monoclinic Al4Ga2N3As3 (Cm) / PET-MAD-S 1.6 (machine-learned potential) / volume: 16.1 Å³/atom
Mn3Si (Pm-3m), on the lattice of Mn3Ge / AM05 / net magnetic moment: 1.80 μB/atom
rhombohedral Ge7STe6 (R-3m), fixed Sn7STe6 cell / SevenNet-0 (machine-learned potential) / lowest optical phonon at the zone centre (negative if imaginary): -97.57 cm⁻¹
trigonal silver aluminum sulfide AgAlS2 (P3m1), -0.8% isotropic strain within the (11-20) plane / HSE12 / theoretical band gap: 3.20 eV; vs experimental value: unstrained AgAlS2 (chalcopyrite, I-42d): band gap 3.13 eV
trigonal strontium lanthanum silver phosphide SrLaAg2P2 (P-3m1) / GGA-PBEsol / bulk modulus: 76 GPa
LiHfPtTl (F-43m) / r²SCAN+rVV10 / theoretical band gap: 1.12 eV
InAlPAs (P3m1) / GGA-PBEsol / shear modulus (Hill average): 34.24 GPa / Young's modulus (Hill average): 88.19 GPa / elastic constant C11: 119.0 GPa / elastic constant C12: 49.83 GPa / elastic constant C13: 36.32 GPa
orthorhombic barium copper oxide BaCu3O4 (Cmmm), uniaxial [001] strain of +3% / HSE (remark: doubtful) / net magnetic moment: 0.12 μB/atom
rhombohedral Sr-Rh-Al compound Sr2Rh3Al (R-3m), fixed Ca2Rh3Al cell / AM05 / density of states within about 0.2 eV of the Fermi level: 0.416 states/eV per atom
orthorhombic KNO3 (Pmmn) / HSE / theoretical band gap: 5.17 eV
rhombohedral lead cadmium tin selenide Pb2CdSnSe4 (R3m), uniaxial [0001] strain of -1.6% / HSE / lowest optical phonon at the zone centre (negative if imaginary): 30.60 cm⁻¹
tetragonal MgTeO4 (I-4) / AM05 / mean electron effective mass: 0.78 m_e